First-principles data

According to HSE06 ΔSCF on r2SCAN+rVV10 geometries, a C atom (bonded to H and 2 C; one of 5 alike) of intact adsorbed PhSH on dried a-SiO₂ slab with a free OH coverage of 1.4 nm⁻² and strained Si exposed at the surface (θ = 0.69 nm⁻²) (remark: its lab check passed, but had no case like this; one small patch, and a learned potential made the glass; the surface is metastable, as it has a lower form) has a C 1s BE (vs. E_vac of the adsorbate-free surface, one-point calibration to experiment) of 290.82 eV.